DFT results

Q: What does PBEsol on HSE06 geometries give for a vacancy on the nitrogen sublattice adjacent to lithium incorporated on the gallium sublattice (VN–LiGa) in hexagonal gallium nitride (charge 0, spin 1/2, about Cs symmetry, nucleus: N with 4 Ga at 1.91 to 1.98 Å, 1.91 Å from the atom with the most spin, mean of 2 alike) (remark: this charge is never the stable one)?
A: The ¹⁴N isotropic hyperfine coupling constant is 6.98 MHz, the axial part b of the ¹⁴N hyperfine interaction (A∥ = a_iso + 2b) is 1.97 MHz, the ¹⁴N quadrupole coupling constant e²qQ/h is 0.52 MHz and the net spin within the atom's Voronoi cell is 0.041 electrons.